DFT results

compound	space group	theory	result
Cu2Ir3Sr	No. 191	DFT-r2SCAN	reflectivity at 450 nm 63 %; reflectivity at 550 nm 64 %; reflectivity at 633 nm 67 %; reflectivity at 650 nm 68 %
beta-Zn2P2O7	C2/m	r2SCAN + SOC	spin splitting of the valence band 0.00 meV; valence-band spin-splitting coefficient α 0.00 eV Å; CB spin splitting 0.00 meV; spin-splitting strength α in the conduction band 0.00 eV Å
O28S8SiSr2	No. 14	DFT-r2SCAN	bulk elastic modulus 24 GPa
ordered BaBr1.5Cl0.5	No. 224	r2SCAN+rVV10 shifted to the HSE06 gap	RI (long-wavelength limit) 1.77; electronic dielectric constant 3.13; index of refraction at 589 nm 1.80; Abbe number (ν_d) 37; direct absorption onset at α = 1 μm⁻¹ 6.23 eV; calculated absorption threshold measured from the band-gap energy 0.25 eV
BaBr2F2Pb	No. 99	DFT-r2SCAN	occupation n_4p per Br atom 5.6; VBM-referenced center of mass of the occupied Br 4p partial DOS -0.82 eV; occupation n_2p per F atom 5.7; VBM-referenced center of mass of the occupied F 2p partial DOS -3.01 eV
HfMo2Nb	No. 225	DFT-r2SCAN	reflection dip wavelength λ_dip 480 nm; R at the reflectance dip 48 %
F5LuPb	No. 15	DFT-r2SCAN	E_f -3.6 eV per atom
CoVZr	No. 38	DFT-r2SCAN	occupation n_4d per Zr atom 3.2; occupied Zr 4d band centre relative to E_F -1.89 eV; occupation n_3d per V atom 4.0; occupied V 3d band centre relative to E_F -1.49 eV; occupation n_3d per Co atom 7.8; occupied Co 3d band centre relative to E_F -2.29 eV
Ca3NiZn2	Pnma	DFT-r2SCAN	plasma frequency 2.81 eV; r.m.s. Fermi speed 3.35 ×10⁵ m/s; resistivity–mean free path product (ρλ) 22.9 ×10⁻¹⁶ Ω m²; smallest intraband plasma frequency 2.25 eV; highest plasma frequency ω_p in any direction 3.63 eV; ρ_0λ along the best axis 15.5 ×10⁻¹⁶ Ω m²
F6InTiV	No. 15	DFT-HSE06	calculated band gap 2.8 eV
F8SnTc2	No. 12	r2SCAN+rVV10 shifted to the HSE06 gap	direct absorption onset at α = 1 μm⁻¹ 3.20 eV; calculated absorption threshold measured from the band-gap energy 0.05 eV; direct absorption onset at α = 10 μm⁻¹ 3.32 eV; direct optical absorption coefficient α at λ = 589 nm 0.00 per μm; ideal solar cell efficiency η (thickness L = 0.5 μm, direct absorption) 2.8 %
Se3YYb	No. 63	r2SCAN+rVV10	occupation n_5d per Yb atom 2.0; occupation n_4f per Yb atom 13.4; occupied Yb 4f band centre relative to E_F -1.37 eV; occupation n_4d per Y atom 1.8; occupation n_4p per Se atom 4.6; occupied Se 4p band centre relative to E_F -2.10 eV
BiGeKS4	No. 14	r2SCAN shifted to the HSE06 gap + SOC	calculated absorption threshold measured from the band-gap energy 0.15 eV; direct absorption onset at α = 10 μm⁻¹ 2.62 eV; direct optical absorption coefficient α at λ = 589 nm 0.00 per μm; ideal solar cell efficiency η (thickness L = 0.5 μm, direct absorption) 14.1 %
NaO10Te4Y	No. 133	DFT-HSE06	calculated band gap 4.5 eV
Cu6Au8Ga	R-3	DFT-r2SCAN	occupation n_3d per Cu atom 9.8; occupied Cu 3d band centre relative to E_F -2.80 eV; occupation n_5d per Au atom 9.8; occupied Au 5d band centre relative to E_F -4.41 eV; occupation n_4s per Ga atom 1.5; occupied Ga 4s band centre relative to E_F -6.61 eV
K3Gd(C2O4)3·3H2O	No. 2	r2SCAN+rVV10	saturation magnetisation μ_0M_s 0.22 T